DFT results

[HSE06 hybrid DFT] diamond cubic silicon (Fd3̄m), Cr at an interstitial site, charge +1, spin 5/2, about Td symmetry, nucleus: Si with 4 Si at 2.33 to 2.35 Å, 4.8 Å from the atom with the most spin, mean of 4 alike (remark: the isotropic part lacks core polarization): isotropic ²⁹Si hyperfine parameter A_iso = -3.37 MHz, ²⁹Si anisotropic HFCC A_aniso (A∥ = A_iso + 2A_aniso) = -0.21 MHz
[r2SCAN on HSE06 geometries] quartz (silicon dioxide) (P3₂21), Sn atom occupying a Si lattice site next to a C atom occupying an O lattice site, charge +1, spin 1/2, about C1 symmetry, nucleus: Si with 4 O at 1.59 to 1.70 Å, 2.93 Å from the atom with the most spin (remark: this charge is never the stable one; the isotropic part lacks core polarization): isotropic ²⁹Si hyperfine parameter A_iso = -25.0 MHz, ²⁹Si anisotropic HFCC A_aniso (A∥ = A_iso + 2A_aniso) = -2.03 MHz